Computed values

At the PBE0-D3(BJ)/SMD//B3LYP-D4 level, the aqueous cleavage of the Si-B bond of Si(OH)3-BH3⁻ (a cluster model of boron-doped silicon) by HF (direct reaction in 1 M etchant without forming an adduct, 3 extra explicit solvent waters) (remark: this method missed its lab check; the change with temperature is unreliable) shows a log10 of the per-bond transition state theory rate in s⁻¹ at 80 °C in 1 M etchant of 1.3. At the ωB97M-V/C-PCM//B3LYP-D4 level, the aqueous cleavage of the Si-O bond of Si(OH)3-OB(OH)3⁻ (a cluster model of borosilicate glass) by acid hydrolysis with H3O⁺ (3 additional explicit water molecules, 1 M etchant, associative mechanism) (remark: this method missed its lab check; the change with temperature is unreliable) shows a log10 of the per-bond transition state theory rate in s⁻¹ at 80 °C in 1 M etchant of 2.7 and a log10 of the per-bond transition state theory rate in s⁻¹ at 160 °C in 1 M etchant of 4.4. At the r2SCAN-D4/SMD//B3LYP-D4 level, the aqueous cleavage of the Si-N bond of Si(OH)3-NHSiH3 (a cluster model of silicon nitride) by H2PO4⁻ (3 further explicit waters, etchant at 1 mol/L, associative path) (remark: this method missed its lab check; the change with temperature is unreliable; ωB97M-V's Si-N barriers are far below those from measured etch rates) shows a log10 of the per-bond transition state theory rate in s⁻¹ at 80 °C in 1 M etchant of 3.2 and a log10 of the per-bond transition state theory rate in s⁻¹ at 160 °C in 1 M etchant of 3.1. At the PBE0-D3(BJ)/SMD//B3LYP-D4 level, Cl$_{2}$ oxidation of the Si–H bond of the Si model cluster SiH(SiH$_{3}$)$_{2}$–H in water (one-step oxidation, [etchant] = 1 M, 3 extra explicit H2O) (remark: this method missed its lab check; the change with temperature is unreliable) shows a log10 of the per-bond transition state theory rate in s⁻¹ at 80 °C in 1 M etchant of 5.0. According to ωB97M-V/C-PCM//B3LYP-D4, the oxidation of the Si–Si bond in the silicon cluster model Si(OH)$_{3}$-SiH$_{3}$ by HO$_{2}$⁻ in aqueous solution (extra explicit H2O: 2, etchant: 1 mol/L, reaction type: multistep oxidation) (remark: this method missed its lab check; the change with temperature is unreliable) has a log10 of the per-bond transition state theory rate in s⁻¹ at 80 °C in 1 M etchant of 8.6. According to PBE0-D3(BJ)/SMD//B3LYP-D4, the breaking of the Si-O bond of Si(OH)F$_{2}$-OH with H$_{3}$PO$_{4}$ as the aqueous etchant (3 additional explicit water molecules, 1 M etchant, associative mechanism) (remark: this method missed its lab check; the change with temperature is unreliable) has a log10 of the per-bond transition state theory rate in s⁻¹ at 80 °C in 1 M etchant of 6.0 and a log10 of the per-bond transition state theory rate in s⁻¹ at 160 °C in 1 M etchant of 5.3. At the LC-ωPBE-D3(BJ)/SMD//B3LYP-D4 level, the aqueous cleavage of the Ge-Ge bond of Ge(SiH3)2(OH)-GeH3 (a cluster model of SiGe) by HF (3 further explicit waters, etchant at 1 mol/L, direct path with no adduct) (remark: this method missed its lab check; the change with temperature is unreliable; ωB97M-V's barriers for Ge and SiGe are far above those from measured etch rates) shows a log10 of the per-bond transition state theory rate in s⁻¹ at 80 °C in 1 M etchant of -11.4. According to ωB97M-V/C-PCM//B3LYP-D4, neutral Si–N hydrolysis of Si(NH$_{2}$)$_{2}$F-NHSiH$_{3}$ (Si3N4 cluster model) in water (+4 explicit H2O, pure H2O, associative) (remark: this method missed its lab check; the change with temperature is unreliable; ωB97M-V's Si-N barriers are far below those from measured etch rates) has a log10(k$_{Eyring}$/s⁻¹) per bond at 80 °C in pure water of 1.8 and a log10(k$_{Eyring}$/s⁻¹) per bond at 160 °C in pure water of 1.9. According to LC-ωPBE-D3(BJ)/SMD//B3LYP-D4, the aqueous cleavage of the Si-O bond of Si(OH)3-OZr(OH)3 (a cluster model of a silicate of Zr) by acid hydrolysis with H3O⁺ (3 further explicit waters, etchant at 1 mol/L, associative path) (remark: this method missed its lab check; the change with temperature is unreliable; the metal has fewer neighbors than in many solids, so may react far more easily than its film; the metal may hold too few waters; forms with a further bridge, which can be much lower, were left out) has a log10 of the per-bond transition state theory rate in s⁻¹ at 80 °C in 1 M etchant of 1.5 and a log10 of the per-bond transition state theory rate in s⁻¹ at 160 °C in 1 M etchant of 3.4. According to DLPNO-CCSD(T)/CBS//B3LYP-D4 plus ωB97M-V/SMD solvation, aqueous Ge-Si scission with OH⁻ as the etching species (GeH(OH)$_{2}$-SiH$_{3}$ cluster for SiGe) (3 additional explicit water molecules, 1 M etchant, associative mechanism) (remark: this method missed its lab check; the change with temperature is unreliable; ωB97M-V's barriers for Ge and SiGe are far above those from measured etch rates) has a log10 of the per-bond transition state theory rate in s⁻¹ at 80 °C in 1 M etchant of -1.7. At the ωB97M-V/C-PCM//B3LYP-D4 level, H$_{3}$O⁺-mediated Si–N hydrolysis in the SiN_x cluster model Si(OH)$_{3}$-NH$_{2}$ in aqueous acid (4 additional explicit water molecules, 1 M etchant, associative mechanism) (remark: this method missed its lab check; the change with temperature is unreliable; ωB97M-V's Si-N barriers are far below those from measured etch rates) shows a log10 of the per-bond transition state theory rate in s⁻¹ at 80 °C in 1 M etchant of 8.7 and a log10 of the per-bond transition state theory rate in s⁻¹ at 160 °C in 1 M etchant of 9.4. At the LC-ωPBE-D3(BJ)/SMD//B3LYP-D4 level, the aqueous cleavage of the Si-N bond of Si(SiH3)(NH2)2-NHSiH3 (a cluster model of silicon-rich nitride) by HF (3 additional explicit water molecules, 1 M etchant, associative mechanism) (remark: this method missed its lab check; the change with temperature is unreliable; probably overstates the barrier, as another protonated group would leave first; ωB97M-V's Si-N barriers are far below those from measured etch rates) shows a log10 of the per-bond transition state theory rate in s⁻¹ at 80 °C in 1 M etchant of 2.0.